compound & space group & case & theory & remark & result \\
\hline
SrTiH$_{4}$ & R$\bar{3}$m, rhombohedral & - & GGA-PBEsol & - & DOS near E$_{F}$ (about ±0.2 eV) 0.355 states/eV per atom; arithmetic mean of the Voigt and Reuss shear moduli 36.61 GPa; VRH-averaged elastic modulus E 94.29 GPa; C11 109.0 GPa; C12 52.70 GPa; C13 44.15 GPa \\
VNi$_{3}$Si$_{2}$ & P$\bar{6}$m2, hexagonal & - & RPA@r2SCAN & - & heat of formation -0.20 eV per atom \\
HfFe$_{4}$Al$_{8}$ & I4/mmm, tetragonal & under 5 GPa & WC & - & magnetic moment per atom 0.35 μB per atom \\
Co$_{4}$PdRu$_{3}$ & P$\bar{6}$m2, hexagonal & - & GGA-PBEsol & not the ground state & magnetic moment per atom 0.74 μB per atom \\
Ta$_{6}$FeAl$_{2}$ & P$\bar{6}$2m, hexagonal & - & DFT-LDA & - & DOS near E$_{F}$ (about ±0.2 eV) 0.665 states/eV per atom \\
Mg2CuAlS4 & I-42m & on the lattice of Mg2CuAlSe4 & SCAN & doubtful & hole conductivity effective mass (directional harmonic mean) 4.987 mₑ \\
selenium & C2/m, monoclinic & under 6 GPa & optB88-vdW & doubtful & DOS near E$_{F}$ (about ±0.2 eV) 0.599 states/eV per atom \\
Ga2PAs & R-3m & - & r²SCAN & - & heat of formation -0.32 eV per atom \\
Ge$_{3}$Si$_{3}$N$_{8}$ & R3, rhombohedral & lattice fixed to that of Zr$_{3}$Si$_{3}$N$_{8}$ & GGA-PBEsol & - & conduction-band effective mass 0.18 mₑ \\
W2PtAl3 & R-3m & on the lattice of Ta2PtAl3 & r²SCAN & - & mean nearest-neighbour distance 2.586 Å; mean W-site bond distance (CN = 16) 3.015 Å \\
Zr$_{5}$Ni$_{2}$Au & P$\bar{4}$m2, tetragonal & - & r²SCAN & - & cell volume per atom 18.6 Å^3/atom \\
WSeTe & P$\bar{1}$, triclinic & ordered P$\bar{1}$ structure & r2SCAN+D3(BJ) & - & volumetric mass density 9.039 g cm⁻³; mean nearest-neighbour distance 2.610 Å; cell length a 6.772 Å; b 6.971 Å; cell length c 7.589 Å \\
Rh$_{5}$Sn$_{3}$ & Cmmm, orthorhombic & - & PET-MAD-S 1.6 (machine-learned potential) & - & heat of formation -0.40 eV per atom \\
SrAuZn$_{2}$Ga & I4mm, tetragonal & - & PET-OMat-S (machine-learned potential) & - & cell volume per atom 21.5 Å^3/atom \\
YGa3 & Pm-3m & -3% biaxial strain in the (001) plane, other dimensions held & PET-MAD-S 1.6 (machine-learned potential) & without LO-TO splitting & highest Γ-point phonon frequency 220 1/cm \\
MnTe & F-43m & +1.5% biaxial strain in the (111) plane, other dimensions held & GGA-PBEsol & - & M$_{orb}$ for the most magnetic atomic species 0.028 μB; strain energy per atom 2.554 meV per atom; ⟨σ$_{∥}$⟩ (tension positive) 1.133 GPa \\
antiperovskite Sr3SnO & Pm-3m & -2% biaxial strain in the (001) plane & MACE-MPA-0 (machine-learned potential) & - & cell volume per atom 26.7 Å^3/atom \\
Ag3AuCd2Ge2S4Se4 & C2 & - & PET-MAD-S 1.6 (machine-learned potential) & - & cell volume per atom 24.8 Å^3/atom \\
TaHg$_{5}$ & P4/mmm, tetragonal & - & PBEsol+SOC & - & DOS near E$_{F}$ (about ±0.2 eV) 0.625 states/eV per atom \\
Cd$_{3}$LaZr$_{2}$ & P4/mmm, tetragonal & - & r²SCAN & - & DOS near E$_{F}$ (about ±0.2 eV) 0.927 states/eV per atom \\
HfSnS$_{4}$ & C2/m, monoclinic & - & HSE06+D3 & - & cell length a 13.61 Å; b 3.622 Å; cell length c 6.350 Å; volumetric mass density 5.053 g cm⁻³; mean nearest-neighbour distance 2.534 Å; interaxial angle β in the conventional cell 116.7 deg \\
HfTi3O8 & C222 & - & HSE & - & calculated minimum vertical band gap 3.734 eV \\
scandium bromide & P6$_{3}$/m, hexagonal & - & r²SCAN & - & C33 98.23 GPa; C44 4.92 GPa; ν (Hill average) 0.217 \\
C$_{52}$H$_{62}$Si$_{2}$ & P$\bar{1}$, triclinic & - & r2SCAN+D3(BJ) & - & calculated minimum vertical band gap 0.648 eV \\
C$_{6}$Br$_{6}$ & P2$_{1}$/c, monoclinic & under biaxial strain of -0.75% in the (100) plane & HSE06+D3 & - & calculated bandgap 3.60 eV \\
Pd3Zn8 & C2/m & - & GGA-PBEsol & - & mean Pd-site bond distance (CN = 12) 2.691 Å \\
Al$_{2}$B$_{6}$P$_{2}$Sb$_{5}$As & Cm, monoclinic & - & GGA-PBEsol & - & heat of formation 0.31 eV per atom \\
Ca$_{3}$RuFe$_{2}$O$_{9}$ & P4/mmm, tetragonal & - & GGA-PBEsol & - & magnetic moment per atom 0.49 μB per atom \\
HfNi$_{2}$Al$_{5}$ & I4/mmm, tetragonal & - & vdW-DF3-opt1 & - & DOS near E$_{F}$ (about ±0.2 eV) 0.302 states/eV per atom \\
cubic perovskite calcium stannate & Pm$\bar{3}$m, cubic & - & HSE06+BSE & - & refractive index at 589 nm including excitonic effects 1.989 \\
C$_{14}$H$_{8}$O$_{2}$ & P2$_{1}$/c, monoclinic & - & PET-OMAD-S+D3(BJ) (machine-learned potential) & - & arithmetic mean of the Voigt and Reuss shear moduli 3.70 GPa; VRH-averaged elastic modulus E 9.97 GPa; ν (Hill average) 0.348 \\
CdZnSe$_{2}$ & P3m1, trigonal & under biaxial strain of -1.2% in the (0001) plane & PET-OMat-S+D3(BJ) (machine-learned potential) & without LO-TO splitting & highest Γ-point phonon frequency 216 1/cm \\